Calculated properties

r²SCAN run on KAcSeTe (R3m), (11-20) surface plane, 4.6 Å film finished: ionization potential = 4.94 eV
GAM run on SbSeCl (P63mc), 2D sheet, 1 layer (remark: doubtful) finished: ionization potential = 6.59 eV